Computed values

N2TaY in Pnma
functional: HSE06
computed VBM–CBM gap: 0.0 eV

Cs2RaI4 in C2/m
functional: r2SCAN+rVV10
ΔE_hull: 57 meV/atom
E_coh: 3.15 eV/atom
mass density: 4.60 g cm⁻³
ΔHf (incl. SOC): -1.843 eV/atom

As4HfNiPd3Ti2 in Pm
functional: r²SCAN
shortest Ni–As distance: 2.36 Å
shortest Pd–As distance: 2.44 Å
shortest Ti–As distance: 2.57 Å
shortest Hf–As distance: 2.67 Å

HfMoTa4 in C2/m
functional: r²SCAN
unscreened free-carrier plasma energy ħω_p: 5.90 eV
smallest eigenvalue of the unscreened plasma frequency tensor: 4.99 eV
lowest volume plasmon energy Ep: 21.19 eV
plasmonic quality factor −ε1/ε2 at 633 nm: 0.24
percentage of solar radiation absorbed by an opaque slab: 36 %
daylight transmission at 10 nm thickness: 27 %

AsGaLaNiRh in P4/nmm
functional: r²SCAN
Rh 4d electron count per atom (filled states): 8.4
centre of gravity of the occupied Rh 4d states with respect to the Fermi energy: -2.49 eV
Ga 4s electron count per atom (filled states): 1.1
centre of gravity of the occupied Ga 4s states with respect to the Fermi energy: -6.80 eV
Ga 4p electron count per atom (filled states): 2.0
centre of gravity of the occupied Ga 4p states with respect to the Fermi energy: -3.25 eV

CoNi2Te4 in Imma
functional: r²SCAN
shortest Ni–Te distance: 2.45 Å
shortest Co–Te distance: 2.54 Å

MnNiP2 in Pmc21
functional: r²SCAN
shortest Mn–P distance: 2.24 Å
shortest Ni–P distance: 2.28 Å

Na3CeSc3Se8 in R-3m
functional: r2SCAN+rVV10
main component Vzz of the EFG tensor at Na: -0.169 ×10²¹ V/m²
Na-site field-gradient asymmetry parameter: 0.36
magnitude of the Na quadrupole coupling constant: 0.425 MHz
highest Na NQR frequency: 0.217 MHz
main component Vzz of the EFG tensor at Ce: 5.48 ×10²¹ V/m²
Ce-site field-gradient asymmetry parameter: 0.00

ordered Cs1.5K0.5HgCl4 in P-3m1
functional: HSE06
computed VBM–CBM gap: 4.5 eV

Sr2GaGeN in P21/m
functional: r²SCAN
energy separation ΔE to the next valence band: 0.52 eV

As4Ca3 in Fdd2
functional: r2SCAN+rVV10
shear modulus μ: 30.3 GPa
Young's modulus of elasticity: 75.4 GPa
Poisson's ratio: 0.24
mass density: 4.08 g cm⁻³
bulk modulus of elasticity: 48.8 GPa
universal anisotropic index: 0.08

O5PdPr2Ra in P4/mbm
functional: r²SCAN
energy separation ΔE to the next valence band: 0.00 eV